First-principles data

We ran r2SCAN+rVV10 on trifluoroacetylacetone (enol) adsorbed on amorphous HfO2 with 6.7 OH per nm² (associative (non-dissociative) adsorption at 0.84 nm⁻²) (remark: one small patch, and a learned potential made the glass; at best metastable, as a reacted form is lower in r2SCAN+rVV10) and found that its shortest O(adsorbate)-Hf(surface) bond length is 2.25 Å, its minimum H···O distance of the O–H···O hydrogen bonds donated by the adsorbate is 1.63 Å and its maximum change in C–C bond length upon adsorption is 0.012 Å.

When the reaction Ru(tmm)(CO)3 → Ru(tmm)(CO)2* + CO (Ru(tmm)(CO)3 = tricarbonyl(trimethylenemethane)ruthenium) at a full inhibitor layer of dichlorodimethylsilane (bound by SiMe2Cl2 + H* → SiC2H6Cl* + HCl; 2.6 per nm²), less one molecule per cell, on amorphous Si3N4 surface with 4.3 NH2 nm⁻² and 4.3 NH nm⁻² (lateral cell area: 1.16 nm²) is calculated with rev-vdW-DF2//r2SCAN+rVV10 (remark: not checked against measurements; an unconfirmed saddle; its edge-sharing tetrahedra may be unusually reactive; one patch of a glass that a learned potential made; the slab has a lower form), the transition-state energy referenced to the reactants at infinite separation is 1.35 eV, the activation barrier from the adsorbed state is 1.88 eV and the ΔE‡ shift of the TS level by the inhibitor (inhibited − uninhibited, best site on each) is 0.37 eV.

When MoF6 adsorbed on unpassivated a-Al2O3 slab without adsorbates (1.11 nm² supercell, gas pressure 10 Pa) is calculated with transition-state theory on rev-vdW-DF2//r2SCAN+rVV10 (remark: this method missed its lab check on desorption; one patch of a glass that a learned potential made; the adsorbed molecule has a nearly broken bond), the log10 θ_mol,eq (fractional, non-reactive) at 250 °C is 0.0.

We ran r2SCAN+rVV10 on La/Ta co-substituted Pca2₁ Hf0.5Zr0.5O2 (La on 6.25% of cation sites, Ta on 6.25% of cation sites) (zero stress, one Hf14Zr14La2Ta2O64 SQS supercell, coherent switching, oxygen moving across the cation planes, Pbcm pathway) (remark: this method missed its lab check; real films switch at far lower fields) and found that its homogeneous-switching coercive field from the path's steepest slope, forward is 15.9 MV/cm and its theoretical intrinsic coercivity from the steepest slope of the polarization-reversal path, backward is 15.1 MV/cm.

When gaseous [Ga(SMe)3]2 is calculated with PBE0-D3(BJ), the smallest Ga-S interatomic distance, central atom to ligand is 2.214 Å, the longest Ga–S coordination distance at the Ga center is 2.395 Å, the intrinsic atomic orbital charge on the central Ga is 0.40 e, the Bader partial charge on the Ga centre is 1.31 e and the distance between the two central atoms is 3.190 Å.

When tetrakis(dimethylamido)hafnium adsorbed on a full inhibitor layer of butylamine (bound by BuNH2 → C4H10N* + ½ H2; 2.5 per nm²), less one molecule per cell, on bare Ru(0001) (1.57 nm² cell) is calculated with r2SCAN+rVV10 (remark: not checked against measurements), the adsorption energy for molecular (undissociated) adsorption, negative if favourable is -1.90 eV.

We ran r2SCAN+rVV10 on a double Mg-for-Zn substitution, as a pair, at the (21-30)-plane 180° domain wall in wurtzite ZnO (an IDB* broken by a kink at every 2.5 cells, which steps forward by shifting these kinks along, carrying one defect of charge 0 on every 89 Å² of wall, placed at (0.333, 0.667, 0) and (-0.333, 0.333, -0.5) in the cell of the non-polar parent) and found that its min. Mg bond length (most stable DW site) is 1.94 Å, its AIM charge of Mg (Bader partitioning) at its optimal site at the domain wall is 1.74 e, its shortest Mg bond length in the preferred domain is 1.96 Å and its Q_B(Mg), lower-energy domain is 1.74 e.

When an N atom (bonded to 2 C and Zr, and to Zn of the surface) of intact adsorbed ZrCp(NMe2)3 on bare, unpassivated amorphous InGaZnO4 (adsorbed at a surface density of 0.86 × 10¹⁴ per cm²) is calculated with r2SCAN+rVV10 (remark: one small patch, and a learned potential made the glass; at best metastable, as a reacted form is lower), the shortest N-C bond distance is 1.47 Å, the longest N–C bond length is 1.48 Å, the interatomic distance between bonded N and Zr atoms is 2.27 Å, the adsorbate–substrate bond distance d(N–Zn) is 2.06 Å and the height z (z = 0 at the top heavy atom of the adsorbate-free surface) is 0.5 Å.